Calculated properties

LDA gives Ag1 Zn2 (P-3m1, no. 164) (remark: doubtful: it includes the strain energy of another functional's geometry) an E<sub>form</sub> of 0.0 eV atom⁻¹. LDA gives Ir1 Nb1 Ta2 (P4<sub>2</sub>/mmc, no. 131) (remark: doubtful: it includes the strain energy of another functional's geometry) an E<sub>form</sub> of -0.4 eV atom⁻¹. GGA-PBEsol gives Al3 N4 Sc1 (Pm, no. 6) an E<sub>form</sub> of -1.5 eV atom⁻¹. RPA@r2SCAN gives Ca1 Mg2 Pt3 (P4/mmm, no. 123) an E<sub>form</sub> of -0.8 eV atom⁻¹. MS-B86bl gives Hf6 N2 O1 (P-31m, no. 162) an E<sub>form</sub> of -1.3 eV atom⁻¹. r2SCAN+SOC gives Au2 Sr1 Zn2 Zr1 (P-3m1, no. 164) an E<sub>form</sub> of -0.6 eV atom⁻¹. MACE-MPA-0 (machine-learned potential) gives SrPbSn2O6 (Imm2) an E<sub>form</sub> of -2.0 eV atom⁻¹. GGA-PBEsol gives LiHfPtAl (F-43m) an E<sub>form</sub> of -0.9 eV atom⁻¹. HSE06+D3(BJ) predicts that S3 Se1 Ti2 (P-3m1, no. 164) has an E<sub>form</sub> of -1.5 eV atom⁻¹. optB88-vdW predicts that Hf1 Pt1 Se6 Ti1 (P312, no. 149) has an E<sub>form</sub> of -0.9 eV atom⁻¹. r²SCAN predicts that La5 O12 Sc2 Y1 (P1, no. 1) has an E<sub>form</sub> of -3.7 eV atom⁻¹. rev-vdW-DF2 predicts that Ge1 S2 Sn1 (Pm, no. 6) has an E<sub>form</sub> of -0.5 eV atom⁻¹.